Relaxed structures from a DFT study of Al(CH3CH(CH2)CH3)3 adsorbed on Al/Sc-terminated Al3Sc(111) precovered with 2.5 (Cp) per nm²

They can include metastable forms and reference structures, such as a clean host or a free molecule. Learned potentials proposed many of the starting structures, and made any amorphous part.

A slab (Al85C37H52Sc28), relaxed in rev-vdW-DF2 with the first 56 atoms held:
202
Lattice="15.3199 0 0 -7.66 13.2674 0 0 0 30" pbc="T T F"
Sc 0 0 6
Al 7.66 0 6
Al 2.736 0.948 6
Al 10.396 0.948 6
Sc 5.471 1.895 6
Al 13.131 1.895 6
Al 0.547 2.843 6
Al 8.207 2.843 6
Al 3.283 3.791 6
Sc 10.943 3.791 6
Al -1.641 4.738 6
Al 6.019 4.738 6
Sc 1.094 5.686 6
Al 8.754 5.686 6
Al -3.83 6.634 6
Al 3.83 6.634 6
Al -1.094 7.581 6
Sc 6.566 7.581 6
Al 1.641 8.529 6
Al 9.301 8.529 6
Sc -3.283 9.477 6
Al 4.377 9.477 6
Al -0.547 10.424 6
Al 7.113 10.424 6
Al -5.471 11.372 6
Sc 2.189 11.372 6
Al -2.736 12.32 6
Al 4.924 12.32 6
Al 6.019 0.316 8.364
Al 13.678 0.316 8.364
Al 1.094 1.264 8.364
Sc 8.754 1.264 8.364
Al 3.83 2.211 8.364
Al 11.49 2.211 8.364
Sc -1.094 3.159 8.364
Al 6.566 3.159 8.364
Al 1.641 4.107 8.364
Al 9.301 4.107 8.364
Sc 4.377 5.054 8.364
Al 12.037 5.054 8.364
Al -0.547 6.002 8.364
Al 7.113 6.002 8.364
Al 2.189 6.95 8.364
Sc 9.848 6.95 8.364
Al -2.736 7.897 8.364
Al 4.924 7.897 8.364
Sc 0 8.845 8.364
Al 7.66 8.845 8.364
Al -4.924 9.793 8.364
Al 2.736 9.793 8.364
Al -2.189 10.74 8.364
Sc 5.471 10.74 8.364
Al 0.547 11.688 8.364
Al 8.207 11.688 8.364
Sc -4.377 12.636 8.364
Al 3.283 12.636 8.364
Sc 12.048 0.633 10.7
Sc 2.2 2.524 10.705
Al 4.91 3.512 10.747
Sc 7.653 4.425 10.72
Sc -2.188 6.323 10.719
Al -4.398 8.198 10.742
Sc 3.278 8.212 10.707
Sc 8.752 10.112 10.714
Sc -1.092 12.013 10.733
Al 4.355 0.599 10.764
Al -0.522 1.564 10.8
Al 7.161 1.584 10.755
Al 9.86 2.554 10.814
Al 12.582 3.483 10.804
Al 0.031 4.439 10.785
Al 2.727 5.37 10.815
Al 10.411 5.355 10.787
Al 5.491 6.331 10.796
Al 0.549 7.259 10.821
Al 8.201 7.274 10.813
Al -1.595 9.159 10.76
Al 6.012 9.15 10.818
Al 1.103 10.137 10.805
Al -3.837 11.093 10.76
Al 3.816 11.056 10.821
Al 6.575 12.009 10.82
Al -6.024 12.953 10.836
Al 1.651 12.953 10.825
Sc 5.478 1.898 13.046
Al 13.194 1.933 13.048
Al -1.541 4.703 13.032
Al 8.839 5.719 13.021
Al 3.892 6.584 13.036
Al 7.634 0.117 13.113
Al 10.359 1.02 13.074
Al 0.517 2.867 13.064
Al 3.348 3.762 13.149
Al 5.954 4.678 13.129
Al -3.863 6.738 13.108
Al 9.377 8.534 13.132
Al 1.582 8.591 13.058
Sc -3.275 9.491 13.065
Al 4.387 9.514 13.133
Al -0.597 10.366 13.126
Al 7.044 10.419 13.066
Al 4.922 12.267 13.08
Al 2.822 0.93 13.162
Al 8.195 2.836 13.209
Al -1.11 7.641 13.172
Al -5.385 11.363 13.159
Al -2.739 12.335 13.287
Sc 11.014 3.842 13.614
Sc 1.136 5.723 13.634
Sc 6.601 7.548 13.615
Sc 2.136 11.434 13.637
Sc -7.642 13.26 13.63
H -2.53 5.698 15.642
C 12.052 4.898 15.679
H 8.143 5.566 15.719
C 7.49 6.432 15.718
C 0.719 11.807 15.717
H -0.35 12.014 15.703
H 9.252 0.587 15.776
H 13.297 3.045 15.809
C 12.315 3.506 15.783
C 10.649 5.085 15.79
H 3.572 5.749 15.8
C 2.49 5.78 15.776
H 10.16 6.053 15.835
C 6.078 6.369 15.813
C 1.687 6.95 15.788
C 7.877 7.799 15.789
H 2.063 7.968 15.816
H 8.898 8.176 15.835
C 8.28 12.171 15.837
C 6.869 12.34 15.844
C 1.754 12.78 15.77
C 1.212 0.198 15.867
C 14.25 0.462 15.864
H 13.261 0.906 15.947
C 0.168 1.158 15.883
C 11.079 2.835 15.944
C 10.044 3.81 15.949
C 1.632 4.653 15.87
H 5.508 5.446 15.886
C 0.328 6.547 15.901
C 5.584 7.695 15.93
C 6.698 8.576 15.923
H 0.767 9.592 15.94
C 1.317 10.525 15.857
H 8.815 11.226 15.909
H 6.122 11.553 15.895
C 2.99 12.099 15.927
H 2.277 0.406 15.954
H 0.292 2.233 15.978
H 1.963 3.621 15.961
C 0.297 5.13 15.956
H -0.529 7.211 16.012
C 2.718 10.705 15.983
H 10.954 1.77 16.116
H 8.989 3.608 16.124
H -0.586 4.523 16.121
H 4.546 7.976 16.089
H 6.663 9.649 16.079
H -1.873 10.125 16.084
H 3.964 12.562 16.062
H -4.172 9.18 16.174
H 3.456 9.926 16.161
H -3.82 11.641 16.465
H -2.945 8.014 16.675
C -3.451 8.947 16.988
C -2.406 10.086 17.059
H -2.34 12.267 17.234
C -3.077 11.448 17.256
H 8.752 9.619 17.727
H -0.864 8.862 18.021
H -2.233 6.452 18.072
C -1.359 9.837 18.147
H -0.583 10.617 18.143
H -3.597 11.501 18.229
H 10.62 5.623 18.428
H 7.309 7.597 18.606
Al -4.476 8.64 18.683
C 9.146 9.666 18.76
H -5.885 10.731 18.883
H -1.623 5.06 18.99
C -2.007 6.088 19.087
H 11.308 4.209 19.246
H -1.822 9.84 19.15
C 10.962 5.242 19.407
H -1.198 6.715 19.494
H 7.129 9.935 19.483
C 7.602 7.854 19.636
C 8.017 9.325 19.747
H 8.434 7.19 19.927
C -3.251 6.131 19.976
H 10.088 5.21 20.076
C -3.768 7.566 20.204
H 6.751 7.625 20.297
H -2.958 8.176 20.655
H -2.961 5.709 20.958
H 10.758 7.536 20.971
C 8.396 9.686 21.184
H 8.648 10.754 21.272
H 9.271 9.107 21.522
H 7.569 9.476 21.88

A slab (Al85C37H52Sc28), relaxed in rev-vdW-DF2 with the first 56 atoms held:
202
Lattice="15.3199 0 0 -7.66 13.2674 0 0 0 30" pbc="T T F"
Sc 0 0 6
Al 7.66 0 6
Al 2.736 0.948 6
Al 10.396 0.948 6
Sc 5.471 1.895 6
Al 13.131 1.895 6
Al 0.547 2.843 6
Al 8.207 2.843 6
Al 3.283 3.791 6
Sc 10.943 3.791 6
Al -1.641 4.738 6
Al 6.019 4.738 6
Sc 1.094 5.686 6
Al 8.754 5.686 6
Al -3.83 6.634 6
Al 3.83 6.634 6
Al -1.094 7.581 6
Sc 6.566 7.581 6
Al 1.641 8.529 6
Al 9.301 8.529 6
Sc -3.283 9.477 6
Al 4.377 9.477 6
Al -0.547 10.424 6
Al 7.113 10.424 6
Al -5.471 11.372 6
Sc 2.189 11.372 6
Al -2.736 12.32 6
Al 4.924 12.32 6
Al 6.019 0.316 8.364
Al 13.678 0.316 8.364
Al 1.094 1.264 8.364
Sc 8.754 1.264 8.364
Al 3.83 2.211 8.364
Al 11.49 2.211 8.364
Sc -1.094 3.159 8.364
Al 6.566 3.159 8.364
Al 1.641 4.107 8.364
Al 9.301 4.107 8.364
Sc 4.377 5.054 8.364
Al 12.037 5.054 8.364
Al -0.547 6.002 8.364
Al 7.113 6.002 8.364
Al 2.189 6.95 8.364
Sc 9.848 6.95 8.364
Al -2.736 7.897 8.364
Al 4.924 7.897 8.364
Sc 0 8.845 8.364
Al 7.66 8.845 8.364
Al -4.924 9.793 8.364
Al 2.736 9.793 8.364
Al -2.189 10.74 8.364
Sc 5.471 10.74 8.364
Al 0.547 11.688 8.364
Al 8.207 11.688 8.364
Sc -4.377 12.636 8.364
Al 3.283 12.636 8.364
Sc 12.031 0.641 10.71
Al 7.149 1.585 10.745
Sc 2.192 2.53 10.723
Al 9.832 2.536 10.741
Al 4.912 3.523 10.749
Sc 7.656 4.428 10.715
Sc -2.189 6.317 10.726
Sc 3.287 8.22 10.697
Sc 8.751 10.112 10.706
Sc -1.094 12.009 10.705
Al 4.35 0.6 10.755
Al -0.549 1.563 10.812
Al 12.626 3.465 10.775
Al 0.004 4.434 10.819
Al 2.715 5.372 10.801
Al 10.375 5.41 10.773
Al 5.479 6.327 10.818
Al 0.566 7.257 10.807
Al 8.2 7.266 10.823
Al -4.369 8.221 10.83
Al 6.021 9.147 10.804
Al -1.648 9.172 10.807
Al 1.11 10.126 10.813
Al -3.811 11.035 10.801
Al 3.821 11.074 10.799
Al 6.582 12.026 10.793
Al 1.642 12.95 10.82
Al -6.026 12.961 10.827
Sc 5.477 1.913 13.042
Al 0.465 2.834 13.045
Al 3.813 6.578 13.05
Al -1.025 7.638 13.039
Al 7.611 0.098 13.114
Al 2.833 0.945 13.138
Al 10.342 1.068 13.063
Al 3.356 3.792 13.149
Sc 10.921 3.795 13.122
Al -1.705 4.678 13.145
Al 5.964 4.698 13.141
Al 9.32 8.483 13.086
Al 1.616 8.573 13.116
Al 4.381 9.555 13.057
Al -0.496 10.397 13.065
Al 7.05 10.441 13.052
Al -5.383 11.389 13.051
Al 4.999 12.294 13.052
Al 13.12 1.935 13.2
Al 8.19 2.849 13.229
Al 8.801 5.691 13.156
Al 11.427 6.587 13.162
Al -2.747 12.384 13.168
Sc 1.071 5.66 13.617
Sc 6.534 7.591 13.611
Sc -3.244 9.467 13.65
Sc 2.193 11.47 13.614
Sc -7.597 13.256 13.664
H 11.621 0.045 15.633
H 8.989 0.635 15.593
H 9.985 3.932 15.635
C 3.15 12.587 15.675
C 1.764 12.905 15.673
H 0.166 3.396 15.795
C 0.564 4.403 15.766
C 1.928 4.784 15.846
H -1.313 5.59 15.838
C -0.228 5.581 15.786
C 5.761 6.58 15.808
C 5.273 7.915 15.785
H 4.232 8.228 15.812
C -2.591 8.329 15.817
C 6.388 8.791 15.845
C -1.972 9.606 15.848
C 8.027 11.99 15.842
H -5.15 12.657 15.769
C -6.209 12.904 15.78
C 0.921 0.95 15.856
H 1.522 1.853 15.915
H 2.779 4.113 15.939
H 5.161 5.674 15.856
H 7.84 5.776 15.943
C 1.977 6.204 15.917
C 7.178 6.635 15.86
C 0.647 6.696 15.888
H -2.084 7.372 15.855
H 10.59 7.722 15.938
C 7.566 8.004 15.888
C -3.995 8.519 15.873
H -0.902 9.784 15.895
C -4.246 9.914 15.927
H 6.332 9.872 15.924
C -2.994 10.589 15.914
H 8.11 10.908 15.876
C 3.272 11.188 15.894
C 1.034 11.704 15.868
C 14.827 0.847 15.981
H 11.325 2.795 15.95
H 0.345 7.734 15.997
H 8.577 8.38 16.012
C 1.968 10.643 16.008
H 4.202 10.639 16.016
H -0.045 11.645 15.978
H -2.842 11.661 16.022
C 6.828 12.739 15.972
H 14.129 1.669 16.125
H 7.309 2.945 16.062
H 2.873 6.796 16.067
H -5.216 10.38 16.056
H 5.834 12.327 16.117
H 1.732 9.602 16.219
H 6.29 0.575 16.319
H 4.782 2.692 16.286
H 11.86 5.271 16.308
C 10.627 3.503 16.442
C 11.419 4.645 17.113
C 7.418 2.964 17.169
H 9.655 5.929 17.335
C 6.335 0.689 17.419
C 4.9 2.748 17.386
H 13.247 3.481 17.393
H 7.303 4.039 17.429
Al 9.307 2.549 17.612
H 4.81 3.807 17.678
H 7.272 0.226 17.767
H 12.037 0.996 17.796
H 4.063 2.195 17.843
C 6.26 2.17 17.796
H 5.497 0.119 17.852
C 10.496 5.548 17.936
C 12.564 4.118 17.977
H -2.163 4.944 18.401
H 11.035 6.415 18.35
H 2.382 12.818 18.359
H 4.848 12.75 18.607
C 11.961 0.429 18.737
H 12.181 3.513 18.814
H 10.069 4.995 18.795
H 6.337 2.244 18.898
C 10.506 0.18 19.14
C 9.714 1.502 19.246
H 12.482 1.013 19.514
H 8.733 1.294 19.716
H 10.241 2.165 19.963
H 3.34 11.706 20.37
C 2.791 12.658 20.452
H 1.753 12.429 20.734
H 3.243 13.24 21.272

A slab (Al84C25H25Sc28), relaxed in rev-vdW-DF2 with the first 56 atoms held:
162
Lattice="15.3199 0 0 -7.66 13.2674 0 0 0 30" pbc="T T F"
Sc 0 0 6
Al 7.66 0 6
Al 2.736 0.948 6
Al 10.396 0.948 6
Sc 5.471 1.895 6
Al 13.131 1.895 6
Al 0.547 2.843 6
Al 8.207 2.843 6
Al 3.283 3.791 6
Sc 10.943 3.791 6
Al -1.641 4.738 6
Al 6.019 4.738 6
Sc 1.094 5.686 6
Al 8.754 5.686 6
Al -3.83 6.634 6
Al 3.83 6.634 6
Al -1.094 7.581 6
Sc 6.566 7.581 6
Al 1.641 8.529 6
Al 9.301 8.529 6
Sc -3.283 9.477 6
Al 4.377 9.477 6
Al -0.547 10.424 6
Al 7.113 10.424 6
Al -5.471 11.372 6
Sc 2.189 11.372 6
Al -2.736 12.32 6
Al 4.924 12.32 6
Al 6.019 0.316 8.364
Al 13.678 0.316 8.364
Al 1.094 1.264 8.364
Sc 8.754 1.264 8.364
Al 3.83 2.211 8.364
Al 11.49 2.211 8.364
Sc -1.094 3.159 8.364
Al 6.566 3.159 8.364
Al 1.641 4.107 8.364
Al 9.301 4.107 8.364
Sc 4.377 5.054 8.364
Al 12.037 5.054 8.364
Al -0.547 6.002 8.364
Al 7.113 6.002 8.364
Al 2.189 6.95 8.364
Sc 9.848 6.95 8.364
Al -2.736 7.897 8.364
Al 4.924 7.897 8.364
Sc 0 8.845 8.364
Al 7.66 8.845 8.364
Al -4.924 9.793 8.364
Al 2.736 9.793 8.364
Al -2.189 10.74 8.364
Sc 5.471 10.74 8.364
Al 0.547 11.688 8.364
Al 8.207 11.688 8.364
Sc -4.377 12.636 8.364
Al 3.283 12.636 8.364
Sc 12.032 0.643 10.713
Al 7.146 1.585 10.747
Sc 2.194 2.527 10.721
Al 9.822 2.519 10.743
Sc 7.656 4.424 10.724
Sc -2.194 6.317 10.727
Sc 3.285 8.219 10.7
Sc 8.746 10.115 10.71
Sc -1.089 12.01 10.713
Al 4.351 0.595 10.759
Al -0.547 1.56 10.802
Al 4.912 3.52 10.752
Al 12.629 3.464 10.755
Al 0.007 4.433 10.816
Al 2.71 5.369 10.795
Al 10.367 5.413 10.755
Al 5.476 6.323 10.823
Al 0.564 7.253 10.803
Al 8.191 7.265 10.816
Al -4.376 8.223 10.83
Al 6.017 9.142 10.797
Al -1.652 9.169 10.801
Al 1.107 10.122 10.818
Al -3.809 11.034 10.796
Al 3.815 11.076 10.796
Al 6.573 12.024 10.802
Al 1.645 12.948 10.824
Al -6.025 12.959 10.822
Sc 5.476 1.908 13.041
Al 0.463 2.82 13.04
Sc 10.925 3.798 13.041
Al 3.79 6.566 13.05
Al -1.028 7.634 13.036
Al 7.035 10.419 13.046
Al -5.376 11.389 13.043
Al 7.622 0.113 13.125
Al 2.828 0.94 13.137
Al 10.352 1.065 13.11
Al -1.712 4.673 13.132
Al 5.961 4.687 13.142
Al 11.417 6.575 13.141
Al 9.293 8.474 13.085
Al 1.606 8.553 13.111
Al 4.374 9.559 13.053
Al -0.521 10.381 13.058
Al 4.965 12.289 13.06
Al 13.113 1.943 13.198
Al 3.349 3.786 13.155
Al 8.801 5.684 13.168
Al -2.743 12.374 13.181
Al 8.197 2.863 13.295
Sc 1.051 5.645 13.629
Sc 6.515 7.575 13.614
Sc -3.266 9.445 13.642
Sc 2.169 11.455 13.622
Sc -7.614 13.236 13.623
H 8.911 0.552 15.731
H -5.203 12.57 15.745
C -6.26 12.824 15.744
C 1.666 12.813 15.729
C 0.88 0.872 15.841
H 0.197 3.319 15.774
C 0.55 4.343 15.758
H -1.379 5.446 15.82
C -0.293 5.484 15.778
H 5.108 5.626 15.822
C 5.704 6.535 15.787
H -2.197 7.258 15.811
C 5.205 7.866 15.758
C -2.677 8.23 15.787
H 4.161 8.168 15.762
C -4.077 8.453 15.834
H 8.045 10.834 15.797
C 0.923 11.608 15.83
C 7.969 11.917 15.777
C 3.047 12.485 15.774
H 3.858 13.209 15.8
H 1.488 1.768 15.926
C 1.895 4.783 15.865
C 1.88 6.202 15.95
C 0.531 6.634 15.904
C 7.12 6.601 15.877
H 10.489 7.671 15.88
C 7.493 7.973 15.919
C 6.31 8.75 15.851
C -2.028 9.491 15.857
H -0.956 9.643 15.92
H 6.243 9.83 15.935
C -4.294 9.852 15.919
C -3.026 10.495 15.936
C 3.156 11.075 15.92
H -0.159 11.553 15.902
C 6.774 12.674 15.911
C 14.784 0.779 15.951
H 2.773 4.146 15.959
H 7.79 5.75 15.984
H 0.184 7.656 16.022
C 1.846 10.533 15.954
H 5.776 12.266 16.037
H 14.092 1.604 16.106
H 2.745 6.833 16.121
H 8.497 8.356 16.071
H 1.598 9.486 16.113
H -5.254 10.338 16.052
H 4.077 10.516 16.056
H -2.851 11.562 16.065
